With r²SCAN, we obtain for SrCu2ThS4 in P2/m a mass density of 5.05 g/cm3, an energy above the convex hull of competing phases of 52 meV per atom and an E_coh of 4.95 eV per atom.
Calculations on Ta2O5 in Pnma with r²SCAN yield a mass density of 5.87 g/cm3, an energy above the convex hull of competing phases of 68 meV per atom and an E_coh of 7.32 eV per atom. In experiments on Ta2O5 (phase not stated), the density is 7.93 g/cm³ (298 K). In experiments on Ta2O5 (rhombic), the cohesive energy is 7.1745 eV per atom (0 K).